Q: What does r²SCAN+rVV10 give for BaCa2PbCl8 (P2/m)?
A: The effective mass of electrons in the [10−1] direction is 0.55 m_0, the effective mass of electrons in the [101] direction is 5.0 m_0 and the electron effective mass along b is 13 m_0.

Task: estimate the DFT (r2SCAN) result for Ti3CrRh2 (P4/mmm).
Answer: plasma frequency 3.83 eV, √⟨v_F²⟩ 3.60 ×10⁵ m/s, interconnect figure of merit ρλ 12.8 ×10⁻¹⁶ Ω m², minimum unscreened plasma frequency 2.69 eV, highest plasma frequency ωp in any direction 4.28 eV and figure of merit ρλ along the optimal transport axis 10.4 ×10⁻¹⁶ Ω m²

Q: What does hybrid DFT (HSE06) give for CsCaErCl6 (P312) (remark: 4f levels left out)?
A: The theoretical bandgap is 7.11 eV.

Task: estimate the DFT (r2SCAN) result for YMgAu4Ga2 (R-3m).
Answer: R at λ = 450 nm 54 %, R at λ = 550 nm 64 %, R at λ = 633 nm 77 % and R at λ = 650 nm 78 %

Q: What does r²SCAN+rVV10 give for C24H40N2O4 (P-1)?
A: The electron band mass is 20.00 m_0.

Task: estimate the r²SCAN+U+rVV10 result for Ti2IBrCl2 (Pmn21).
Answer: nearest-neighbour bond length d(Ti–Cl) 2.56 Å, nearest-neighbour bond length d(Ti–Br) 2.71 Å and nearest-neighbour bond length d(Ti–I) 2.89 Å

Task: estimate the DFT (r2SCAN) result for iridium-193 Mössbauer spectra of Ti2Co2RhIrSi2 (P-4m2).
Answer: chemical isomer shift of Ir relative to iridium metal 0.76 mm/s

Task: estimate the r²SCAN+rVV10 result for CuGaICl3 (P1).
Answer: unsigned quadrupole coupling constant (QCC) of Ga 3.73 MHz, frequency of the uppermost Ga NQR line 1.93 MHz, zz component of the I electric-field-gradient tensor in its principal axis system 57.9 ×10²¹ V/m², EFG asymmetry parameter η at the I site 0.63, unsigned quadrupole coupling constant (QCC) of I 964 MHz and frequency of the uppermost I NQR line 271 MHz

Q: What does DFT (r2SCAN) give for ruthenium (Ru) (P63/mmc)?
A: The bulk modulus K is 336 GPa.
In experiments on Ru (phase not stated), the bulk modulus is 314.7 GPa (single crystal, 73 K, Reuss value from single-crystal elastic constants).

Q: What does DFT (r2SCAN) give for Mn6NiRh (P4/mmm)?
A: The 3d-projected local density of states at the Fermi level per eV per manganese atom is 0.41, the 3d-projected local density of states at the Fermi level per eV per nickel atom is 0.46 and the 4d-projected local density of states at the Fermi level per eV per rhodium atom is 0.15.

Task: estimate the DFT (r2SCAN) result for Sr4NiRh2C5 (C2/m).
Answer: ρ × λ (worst axis) 250 ×10⁻¹⁶ Ω m²

Task: estimate the DFT (r2SCAN) result for Zr6B2CS3 (C2/m).
Answer: R at λ = 450 nm 42 %, R at λ = 550 nm 38 %, R at λ = 633 nm 37 % and R at λ = 650 nm 36 %

Q: What does r²SCAN+rVV10 give for CsAgIn2Cl8 (R-3)?
A: The volume per atom is 28.6 Å3/atom.

Task: estimate the DFT (r2SCAN) result for Rh3PdZn4 (I4/mmm).
Answer: volume-normalised absorption cross-section of a small spherical particle in water over 400–700 nm 19 μm²/μm³ and volume-normalised absorption cross-section of a small spherical particle in water over 700–1350 nm 7.2 μm²/μm³

Task: estimate the r²SCAN + spin-orbit coupling result for Zn3MoN4 (Pmn21).
Answer: spin splitting ΔEVB 0.00 meV and magnitude of the conduction-band spin splitting 0.00 meV

Task: estimate the r²SCAN+rVV10 result for Cs2BaPb2Se4 (C2/m).
Answer: ΔE(VB1–VB2) 0.29 eV